First-principles data

| compound | symmetry | system | functional | remark | result | expt. |
|---|---|---|---|---|---|---|
| monoclinic iridium cobalt germanide IrCoGe₂(100) | #4 | 14.2 Å thick film | GGA-PBEsol | - | E_surf 1.79 J/m2 | - |
| orthorhombic tantalum niobium nitride TaNb₃N₄ | #42 | - | MACE-MPA-0 (machine-learned potential) | - | bulk modulus B_0 408 GPa | - |
| cubic scandium titanium nitride Sc₃TiN₄ | #221 | - | SevenNet-0 (machine-learned potential) | - | E_form -1.90 eV per atom | - |
| monoclinic Ag₂CuSn intermetallic | #6 | (010) face, 11.5 Å thick film | GGA-PBEsol | - | computed E_gap 0.00 eV | - |
| tetragonal Ta₂W₂Mo intermetallic | #107 | - | PET-MAD-S 1.6 (machine-learned potential) | - | volume per atom 16.6 Å³ per atom | - |
| matlockite-type SrFBr | P4/nmm | (100) surface, 4.2 Å film | revPBE | - | ionisation energy 6.96 eV | - |
| orthorhombic barium strontium fluoride BaSrF₄ | #31 | - | PET-MAD-S 1.6 (machine-learned potential) | - | minimum optical phonon frequency ω_min at the Γ point (imaginary modes negative) 50.01 cm^-1 | - |
| WC-type NbN | P-6m2 | (11-20) surface, 4.4 Å film | GGA-PBEsol | - | E_surf 3.24 J/m2 | - |
| SnS2 | Fd-3m | (001) surface, 5.3 Å film | HSE06@PBE | - | computed E_gap 2.08 eV | SnS2 (P-3m1): band gap 2.2 eV (n-type) |
| Be | P63/mmc | neutral Be vacancy, 72-atom cell, from the pure elements | r²SCAN | doubtful | E_form 0.96 eV | Be (hcp, P63/mmc): vacancy formation energy 0.86 eV |
| tetragonal ruthenium palladium nickel germanide RuPd₂NiGe₂ | #115 | neutral antisite Ru on the Ni sublattice (Ru_Ni), 24-atom simulation cell | GGA-PBEsol | - | near-Fermi-level density of states (DOS, window half-width ≈ 0.4 eV) 0.773 states/eV per atom | - |
| trigonal Hf₂NbCN₂ | #156 | Zr-on-Hf substitution (Zr_Hf) (next to 6 N), 1 of 8 replaced | PET-OMat-S (machine-learned potential) | - | substitutional energy 0.06 eV | - |